Computed values

According to DFT-PBEsol, the band of the Hf-O stretch of O bonded to Hf and Y (one mode per cell) at the reacting site after the step Y-O-H* + HfCl4 → Y-O-HfCl3* + HCl (earlier: YCp3 binds at O-H and loses Cp as CpH, then H2O replaces the grafted group's Cp with OH, releasing CpH (twice)) on α-cristobalite SiO2(101) surface with 4.9 single silanol groups per nm² (in-plane cell area of 1.6 nm²) (remark: another conformer than in r2SCAN+rVV10; one OH had gained or lost an atom beforehand, which the equation doesn't show; the product may have lower forms) has an average bond length for the stretching mode of 1.840 Å.
At the DFT-PBEsol level, the band of the N-H stretch of hydrogen-bonded NH2 bonded to Si (the lower in wavenumber of 2 such; one mode per cell) at the reacting site after the step N-Hf(NH2)(NMe2)2* + NH3 → N-Hf(NH2)2(NMe2)* + HNMe2 (earlier: Hf(NMe2)4 binds at N-H and loses NMe2 as HNMe2, then NH3 replaces the grafted group's NMe2 with NH2, releasing HNMe2) on β-Si3N4(0001) with surface densities of 6.0 nm⁻² for NH2 and 6.0 nm⁻² for NH (in-plane cell area of 1.5 nm²) (remark: another conformer than in r2SCAN+rVV10; the product may have lower forms) shows an average bond length for the stretching mode of 1.040 Å.
At the rev-vdW-DF2 level, the band of the C-H stretch of CH3 bonded to three Ru (the lower in wavenumber of 2 such; one mode per cell) at the reacting site after the step AlMe3 → AlMe2* + Me* on Ru(0001) with 0.25 ML of O in hcp hollows, (2×2) (in-plane cell area of 1.0 nm²) (remark: the product may have lower forms) shows an average bond length for the stretching mode of 1.150 Å.